Simulation summary

r²SCAN predicts that SrCu3S3 in P63/m has a mean atoms-in-molecules (AIM) basin volume for Sr of 18.3 Å^3, a mean atoms-in-molecules (AIM) basin volume for Cu of 16.1 Å^3 and a mean atoms-in-molecules (AIM) basin volume for S of 25.5 Å^3.